DFT results

amorphous InGaO_x (In/Ga = 3/1), O atom (bonded to 4 In at 2.03 to 2.50 Å), quenched, defect-free, sample ID 3; HSE06 on r2SCAN geometries (remark: such values missed their lab check; a learned potential made the glass); quadrupole coupling C_Q of ¹⁷O: 3.67 MHz
lithium-intercalated graphite (LiC6), (11-20) surface orientation, in-plane transport direction orthogonal to [0001], no grain boundaries, purely diffuse surface scattering; r2SCAN + a Boltzmann size-effect model (remark: not checked against measurements; its bulk resistivity comes from a calculation that missed its lab check); thin-film resistivity at 295 K (5 nm thick): 8.17 μΩ cm; thin-film resistivity at 295 K (10 nm thick): 5.87 μΩ cm; thin-film resistivity at 295 K (20 nm thick): 4.39 μΩ cm
pristine Pt(111), MoO2Cl2 adsorbed on a full inhibitor layer of bis(dimethylamino)dimethylsilane (bound by SiMe2(NMe2)2 → SiC6H17N2* + ½ H2; 1.2 per nm²), less one molecule per cell,, simulation cell cross-section 1.67 nm²; optB88-vdW//r2SCAN+rVV10 (remark: not checked against measurements); molecular adsorption energy (negative if bound): -1.10 eV
amorphous InZnO_x (In/Zn = 1/1), O atom (neighbours In at 2.02 Å (which has 4 O), In at 2.04 Å (5 O), In at 2.27 Å (6 O)), quenched, defect-free, sample ID 2; HSE06 ΔSCF on r2SCAN geometries (remark: not checked against measurements; a learned potential made the glass); core-level O 1s binding-energy shift (relative to its element's mean in the defect-free film): 0.17 eV
gaseous CF3CH2OCF2CHF2, name: 1,1,2,2-tetrafluoroethyl 2,2,2-trifluoroethyl ether; PBE0-D3(BJ)//ωB97X-D3(BJ) (remark: not checked against measurements); adiabatic electron affinity (the anion is in loosely held pieces): 0.86 eV; anion vertical detachment energy (the anion is in loosely held pieces): 5.21 eV
Mo2N (I41/amd), randomly placed Al atoms on Mo sites, 3.1 per 100 lattice sites, or 5% of the Mo sites; r2SCAN on PBEsol geometries (remark: the perfect host distorts too; even the perfect host changes shape in PBEsol, so it may not keep this structure); rough share of the projected density of states at the Fermi level (on Mo): 94 %; rough share of the projected density of states at the Fermi level (on N): 6 %; rough share of the projected density of states at the Fermi level (on Al): 0.0 %
clean TiN(100), reaction Hf(MeCp)2Me(OMe) → Hf(MeCp)2Me* + OMe* (Hf(MeCp)2Me(OMe) = methoxo(methyl)bis(methylcyclopentadienyl)hafnium), simulation cell cross-section 1.16 nm²; r2SCAN+rVV10 (remark: not checked against measurements); reaction energy (from the separated reactants to the adsorbed products, with the surface annealed): -1.31 eV
Hf(OiPr)4 adsorbed on β-Si3N4(0001) with 6.0 NH2 and 6.0 NH per nm², molecular adsorption, coverage 0.67 nm⁻²; rev-vdW-DF2//r2SCAN+rVV10 (remark: not checked against measurements; counts from the monomer, though the vapour can be largely dimers); adsorption energy (negative if bound): -1.19 eV
bare Mo(110) surface, N atom (in NH; bonded to H, and to 3 Mo of the surface) of the adsorbed product of the step NH2* → NH* + H* (earlier: NH2 is adsorbed alone), adsorbed at a surface density of 0.89 × 10¹⁴ per cm²; RPBE ΔSCF on r2SCAN+rVV10 geometries (remark: not checked against measurements; the product may have lower forms); core-level N 1s binding-energy shift (relative to N bonded to 3 H in gaseous NH3, after adding the adsorbate-free surface's work function): -3.75 eV
the third transition state in the aqueous cleavage of the Al-O bond of Al(OH)2(H2O)-OSi(OH)3 (a cluster model of a silicate of Al) by NH2OH (by its O), 3 further explicit waters, etchant at 1 mol/L, a path on which the metal first binds the new group; at this point: Al-O breaks; ωB97M-V/SMD//B3LYP-D4; Al-O Wiberg bond order (bond to the leaving group): 0.15; intrinsic atomic orbital charge on the central Al: 1.48 e; intrinsic atomic orbital charge on the leaving O: -0.88 e
V_Hf in free-standing monolayer 1T-HfSe2; HSE06 (remark: one charge is never the lowest in HSE06 (negative U); such values missed their lab check); transition level above valence band (0/-1): 1.16 eV; transition level below conduction band (0/-1): 0.20 eV; transition level relative to the vacuum level (0/-1): -4.97 eV; transition level above valence band (-1/-2): 0.88 eV; transition level below conduction band (-1/-2): 0.49 eV; transition level relative to the vacuum level (-1/-2): -5.26 eV
diamond cubic Si, substitutional Nb (Nb_Si), off-centre Nb configuration, q = +1, n_def = 1 × 10^20 cm^-3, phonon–electron scattering omitted; PBEsol (partly with r2SCAN force constants) + T-matrix and Boltzmann transport (remark: the same calculation in r2SCAN missed its lab check on dopants that give free carriers; from a small supercell, whose images affect the defect strongly); lattice thermal conductivity at 200 K: 79.5 W/(m K); lattice thermal conductivity at 400 K: 43.5 W/(m K); lattice thermal conductivity at 600 K: 31.1 W/(m K)
cubic AlN (100) slab model (rock salt, Fm-3m, 8 cation layers, no substrate), clean surface; r2SCAN+rVV10 (remark: not checked against measurements); surface energy (mean of both faces): 1.81 J/m²; energy relative to the bulk wurtzite (P63mc) phase: 518.9 meV per cation; energy of the crystal that it was cut from relative to the bulk wurtzite (P63mc) phase: 289.1 meV per cation; magnitude of the difference between its faces' vacuum levels: 0.00 eV
amorphous multicomponent oxide with In, Ga and Zn cations in a mole ratio of 2:1:1, O atom (neighbours Ga at 1.87 Å (which has 5 O), Ga at 1.89 Å (4 O), In at 2.12 Å (5 O)), quenched, defect-free, sample ID 2; LAK ΔSCF on r2SCAN geometries (remark: not checked against measurements; a learned potential made the glass); core-level O 1s binding-energy shift (relative to its element's mean in the defect-free film): 0.26 eV
beta-SiC, Zn interstitial (Zn_i), in the lowest-energy configuration along its migration path; PBEsol (remark: not checked against measurements); isotropic principal value of the elastic dipole (positive if it expands the crystal) (charge +2, Fermi level at the valence band top): 17.1 eV
fluorinated β-Ga2O3(010) with 11.6 F/nm², ligand transfer F* + AlCl(CH3)2 → Cl* + AlF(CH3)2, which hands Cl to a top Ga atom (originally bonded to 3 F and 2 O; already with 1 Cl in place of as many F), 1.37 nm^2 surface supercell; transition-state theory on RPBE//r2SCAN+rVV10 (remark: r2SCAN+rVV10 missed its lab check on barriers; a higher saddle may lie on the way; the products lie above the transition state; the surface is metastable, as it has a lower form); log10 of the rate constant of crossing the barrier in s⁻¹ (from the adsorbed state, 150 °C): 6.6; log10 of the rate constant of crossing the barrier in s⁻¹ (from the adsorbed state, 250 °C): 7.8; log10 of the rate constant of crossing the barrier in s⁻¹ (from the adsorbed state, 350 °C): 8.6
GaEt3 adsorbed on amorphous InGaZnO4 with 6.9 OH per nm², molecular adsorption, coverage 0.86 nm⁻²; r2SCAN+rVV10 (remark: not checked against measurements; one small patch, and a learned potential made the glass; the surface is metastable, as it has a lower form); adsorption energy (negative if bound): -1.56 eV
Si dangling bond with threefold C back-bonding near the nitrided SiO2/4H-SiC interfaces on the polar c-plane faces, 0.7 Å into the 4H-SiC from interface 1, the Si face, (0001), of 4H-SiC against nitrided SiO2, total charge 0, reaction: Si• + H2 → Si-H + H; HISS (remark: one path at one site in one model; the same calculation in HSE06 missed its lab check); forward barrier: 0.59 eV
gas-phase dissociation MgEt(OH) → Mg(OH) + C2H5; r2SCAN-D4//ωB97X-D3(BJ) (remark: not checked against measurements); bond dissociation energy at 0 K: 2.09 eV
the gas-phase dissociative ionization e⁻ + Si(OH)2 → Si(OH) + OH⁺ + 2 e⁻; ωB97M-V//ωB97X-D3(BJ) (remark: not checked against measurements); thermochemical threshold energy at 0 K: 18.39 eV
MFM capacitor at V = 0 (film: Pca21 Hf0.5Zr0.5O2 (111), both electrodes: Ru (0001)), 6 cation planes thick, ordered alloy, hcp Ru strained to fit the film, abrupt single-domain model, polarization counted from cubic fluorite, with 1/2 O removed for each outermost cation at its top interface, polarized toward the top interface, at the interface that the polarization points away from; r2SCAN+rVV10 (remark: not checked against measurements); distance from the film's outermost cations to the electrode's first plane: 2.87 Å; buckling of the electrode's first plane: 0.15 Å; Bader charge of the nearer half of the electrode: 1.17 e/nm²; mean Bader charge of the film's outermost O: -1.24 e; greatest height of the film's O beyond its outermost cations: 0.96 Å
one Ca atom on free-standing monolayer 1H-TaS2 with one Ta vacancy; r2SCAN+rVV10 on rev-vdW-DF2 geometries (remark: this method missed its lab check; noisy, as this method makes the sheet falsely magnetic); binding energy (at its deepest site, against the free atom, positive if bound): 6.54 eV; energy relative to the free atom (at the transition state for passing through): -5.40 eV; energy relative to an adatom on the pristine sheet (at its deepest site): -1.55 eV; energy relative to an adatom on the pristine sheet (at the transition state for passing through): -0.41 eV
hydrogen interstitial near the heterointerface of an amorphous HfO2 film on amorphous SiO2, within amorphous SiO2, 2.1 Å off interface 1, attached to 1 O in charge state q = +1, to 1 Hf and 1 Si in charge state q = -1; HSE06 (remark: one site in one model; not converged with the cell's size; its depth differs with its charge; this method missed its lab check); transition level above valence band of amorphous HfO2 (+1/-1): 3.76 eV; transition level below conduction band of amorphous HfO2 (+1/-1): 1.79 eV; transition level above valence band of amorphous SiO2 (+1/-1): 4.57 eV; transition level below conduction band of amorphous SiO2 (+1/-1): 2.90 eV
gaseous InH2Ph, name: dihydrido(phenyl)indium; CCSD(T)//ωB97X-D3(BJ) (remark: not checked against measurements); vertical ionization energy: 9.27 eV; adiabatic ionization energy: 8.61 eV; vertical electron affinity: 0.40 eV; adiabatic electron affinity: 0.68 eV; anion vertical detachment energy: 1.31 eV
wurtzite-phase ZnO(0001) hydroxylated to a coverage of 5.6 bridge-bonded OH per nm², inhibitor layer of (dimethylamino)trimethylsilane (bound by SiMe3(NMe2) + H* → SiC3H9* + C2H7N), simulation cell cross-section 1.44 nm²; ωB97M-V//r2SCAN+rVV10 (remark: r2SCAN+rVV10 missed its lab check on layers' densities and losses; this layer may not form); saturation coverage (until sites run out or further molecules gain over 0.5 eV less than the first): 2.8 molecules per nm²
dipolar dissociation (DD) channel e⁻ + ScH2(OH) → H⁻ + [ScH(OH)]⁺ + e⁻ (gas phase); CCSD(T)//ωB97X-D3(BJ) (remark: not checked against measurements); thermochemical threshold energy at 0 K: 8.76 eV
gas-phase dissociation ZnMe(SH) → Zn(SH) + CH3; ωB97M-V//ωB97X-D3(BJ) (remark: not checked against measurements); bond dissociation energy at 0 K: 3.16 eV
lone Y atom on free-standing defective graphene with a two-atom vacancy; r2SCAN+rVV10 (remark: this method missed its lab check); binding energy (at its deepest site, against the free atom, positive if bound): 5.79 eV; energy relative to the free atom (at the transition state for passing through): -3.48 eV; energy relative to bulk Y (at its deepest site): -1.46 eV; energy relative to bulk Y (at the transition state for passing through): 0.86 eV; energy relative to an adatom on the pristine sheet (at its deepest site): -4.05 eV; energy relative to an adatom on the pristine sheet (at the transition state for passing through): -1.73 eV
free-standing (110) slab of tetragonal (P42/nmc) Hf0.5Zr0.5O2 with 6 cation layers, cations ordered in alternating Hf and Zr planes, 2 H2O added to each face of the 26 Å² surface cell, Miller indices for a 3.6 × 3.6 × 5.2 Å cell; r2SCAN+rVV10 (remark: not checked against measurements; it may have no barrier to the lower form; only metastable); mean bond length in cation layer 1 (counted from the surface, mean of both faces): 2.192 Å; mean bond length in cation layer 2 (counted from the surface, mean of both faces): 2.129 Å; mean bond length in cation layer 3 (counted from the surface, mean of both faces): 2.155 Å
solid Cu(C14H28N3OS)2 (C14H28N3OS has SMILES CC(C)N(C(=O)N=C([S-])N(C(C)C)C(C)C)C(C)C), molecular crystal, space group P-1, 1 formula unit per primitive cell; rev-vdW-DF2; density: 1.245 g/cm³; lowest optical phonon wavenumber at Γ: 30 cm-1
clean Si(001)-(2×1) surface with Ge as the topmost atomic layer, reaction Sb (adatom) + Ge (top layer) → Sb (top layer) + Ge (adatom) (an adatom's exchange into the top layer), periodic surface cell, 2.36 nm²; transition-state theory on RPBE//r2SCAN+rVV10 (remark: not checked against measurements); log10 of the rate constant of crossing the barrier in s⁻¹ (400 °C): 7.3; log10 of the rate constant of crossing the barrier in s⁻¹ (600 °C): 8.6; log10 of the rate constant of crossing the barrier in s⁻¹ (800 °C): 9.4; log10 of the rate constant of crossing the barrier in s⁻¹ (1000 °C): 10.0
gaseous SiMe3(NHSiMe3), name: hexamethyldisilazane (HMDS); ωB97X-D3(BJ); Hirshfeld charge on the central Si atom: 0.42 e; Hirshfeld charge on each methyl ligand: -0.10 e; Hirshfeld charge on the trimethylsilylamido ligand: -0.14 e